Simulation summary

Within HISS, tetragonal CaCo$_2$Sn$_2$ (#139) is found to have a near-Fermi-level density of states (DOS, window half-width ≈ 0.2 eV) of 0.225 states/eV per atom.

cubic Au$_7$Nb (#225) was studied in DFT (r2SCAN) (remark: doubtful: a missing or small moment may come from starting with too little spin, or none), where its near-Fermi-level density of states (DOS, window half-width ≈ 0.2 eV) equals 1.037 states/eV per atom.

ReMoSe4 (Cmm2) was studied in PET-MAD-S 1.6 (machine-learned potential) (remark: doubtful: it includes the strain energy of another functional's geometry), where its formation enthalpy equals -0.46 eV atom⁻¹.

tetragonal Al$_8$Eu$_2$Ge$_3$Rh$_2$Si (#107) was studied in DFT-PBEsol, where its average volume per atom equals 18.0 Å³/atom.

monoclinic C$_{18}$H$_{10}$Se$_2$ (#14) was studied in r²SCAN+D4, where its m$_h$* (harmonic average over directions) equals 1.220 m_e.

GeSn3S7Se (R3m) was studied in DFT-PBEsol (remark: doubtful), where its m$_h$* (harmonic average over directions) equals 0.731 m_e.

trigonal Mo$_3$S$_4$Se$_4$Ti (#156) was studied in rVV10, where its theoretical energy band gap equals 0.00 eV.

Within optPBE-vdW, tetragonal CuPt$_6$Zr (#123) (pressure: 16 GPa) is found to have an optical reflectance for 589 nm light of 58.92 %, a refractive index n (λ = 589 nm) of 4.500, a k (589 nm) of 3.684, a refractive index n (λ = 193 nm) of 1.312 and a k (193 nm) of 1.898.

Within DFT (LDA), MoPt3 (Pm-3m) (+1.5% biaxial strain in the (001) plane, other dimensions held) is found to have a net magnetization of 0.00 μB/atom.

Within rSCAN, K4BeAsP (R3m) is found to have a formation enthalpy of -0.52 eV atom⁻¹.

Within r²SCAN+D3(BJ), monoclinic C$_{12}$H$_6$Te$_6$ (#15) (remark: doubtful) is found to have an average electron effective mass of 1.42 m_e.

Within PET-OMAD-S+D3(BJ) (machine-learned potential), orthorhombic Br$_4$CN$_2$S$_3$ (#33) is found to have a lowest optical phonon frequency at Γ (imaginary shown as negative) of 33.18 1/cm.

Within PET-OMat-S (machine-learned potential), monoclinic Ge$_3$Ir$_2$ (#15) is found to have an arithmetic mean of the Voigt and Reuss shear moduli of 53.63 GPa, a VRH-averaged elastic modulus E of 140.9 GPa, a ν$_H$ of 0.314, a polycrystalline P-wave velocity of 4.227 km s⁻¹, a transverse elastic wave velocity in the polycrystal of 2.203 km s⁻¹ and a θ$_D$ from elastic constants of 279.5 K.

Within sX-LDA, tetragonal Fr$_2$LiNaSe$_2$ (#115) is found to have a lowest photon energy hν with α ≥ 10 μm⁻¹ of 3.388 eV, an optical reflectance for 589 nm light of 15.57 %, a refractive index n (λ = 589 nm) of 2.303, a k (589 nm) of 0.000, a refractive index n (λ = 193 nm) of 1.549 and a k (193 nm) of 1.312.

hexagonal AlCu$_{10}$In (#189) was studied in DFT (LDA), where its near-Fermi-level density of states (DOS, window half-width ≈ 0.4 eV) equals 0.285 states/eV per atom.

Within MACE-MPA-0 (machine-learned potential), Mg3Au4Ga (P4/mmm) (remark: without LO-TO splitting) is found to have a highest Γ-point phonon frequency of 251 1/cm.

URuGa₅ (P4/mmm) was studied in DFT (r2SCAN), where its near-Fermi-level density of states (DOS, window half-width ≈ 0.4 eV) equals 0.601 states/eV per atom and its maximum local spin moment equals 2.311 μB.

Within GW (G0W0@r²SCAN), monoclinic Ba$_2$O$_2$PbS$_2$ (#11) is found to have a theoretical lowest direct bandgap of 2.578 eV.

Within HSE12, monoclinic Co$_4$Rh$_4$W (#8) ((100)-plane biaxial strain: +1%) is found to have a net magnetization of 1.05 μB/atom.

rhombohedral Al$_3$Ga$_2$P$_5$ (#160) (+2.4% strain applied along the [11-20] axis) was studied in DFT (r2SCAN), where its cell parameter a equals 3.866 Å, its lattice constant c equals 47.12 Å, its ρ equals 3.019 g/cm^3, its average nearest-neighbor distance equals 2.366 Å, its minimum first-shell distance around P equals 2.365 Å and its longest P bond length in the first coordination shell equals 2.387 Å.

Within DFT-PBEsol, monoclinic Cd$_5$S$_2$Se$_4$Sn (#12) (in the SnGe$_5$S$_2$Se$_4$ lattice) is found to have a near-Fermi-level density of states (DOS, window half-width ≈ 0.4 eV) of 0.103 states/eV per atom.

Within DFT (r2SCAN), monoclinic Ga$_4$Nb$_3$O$_{16}$Ta (#5) (-2.4% strain applied along the [001] axis) (remark: doubtful) is found to have a m$_h$* (harmonic average over directions) of 1.661 m_e.

monoclinic GeNi$_6$Ru$_2$Si$_3$ (#6) ((100)-plane biaxial strain: -1%) was studied in DFT-PBEsol, where its average volume per atom equals 11.5 Å³/atom.

Within hybrid DFT (HSE06), hexagonal strontium nickelate (#194) (pressure: 3 GPa) is found to have a lowest photon energy hν with α ≥ 10 μm⁻¹ of 3.491 eV, an optical reflectance for 589 nm light of 18.69 %, a refractive index n (λ = 589 nm) of 2.523, a k (589 nm) of 0.000, a refractive index n (λ = 193 nm) of 1.273 and a k (193 nm) of 1.219.

Within BEEF-vdW, NaHgN3O6 (R3) is found to have an average volume per atom of 16.2 Å³/atom.

alpha-beryllium chloride was studied in LDA+SOC, where its average electron effective mass equals 0.64 m_e.

tetragonal Al$_4$CrFe$_5$ (#123) was studied in DFT-PBEsol, where its average volume per atom equals 11.3 Å³/atom.

Within DFT-PBEsol, MnCl2 (P4/nbm) is found to have an average electron effective mass of 1.17 m_e.

Within vdW-DF3-opt2, tetragonal BrIK$_2$ (#123) is found to have an incompressibility of 15 GPa.

Sr4TaNbN2O6 (Amm2) was studied in SevenNet-0+D3(BJ) (machine-learned potential) (remark: without LO-TO splitting), where its highest Γ-point phonon frequency equals 849 1/cm.

1T-palladium disulfide was studied in rev-vdW-DF2, where its formation enthalpy equals -0.34 eV atom⁻¹. In experiments on PdS2 (Pbca), the formation enthalpy is -81.2 kJ/mol, or -0.281 eV/atom (298 K).

monoclinic MgPbSnTe$_4$Zn (#10) was studied in DFT-PBEsol, where its formation enthalpy equals -0.38 eV atom⁻¹.